{"formula": "Al2 La1 O6 Y1", "sg": "No. 44", "xc": "r²SCAN+rVV10", "mean atomic volume [Å^3/atom]": 10.5}